DFT results

[HISS] an O vacancy with added Se near the interface of amorphous Al2O3 on amorphous InGaZnO4, 0.6 Å into the amorphous Al2O3 from interface 1 (remark: one site in one model; a metastable level in HSE06; the passivant doesn't stay bonded at the defect; includes a wider rearrangement of the stack; its depth differs with its charge; the same calculation in HSE06 missed its lab check): Et − Ev (+4/+3), a-InGaZnO4 = 2.71 eV
[HSE06] V_O–S complex near the a-SiO2/a-InGaZnO4 interface, model 2, 2.3 Å into the amorphous InGaZnO4 from interface 1 (remark: one site in one model; a metastable level; the glass itself may hold the carrier; this method missed its lab check): Et − Ev (+1/0), a-InGaZnO4 = 0.35 eV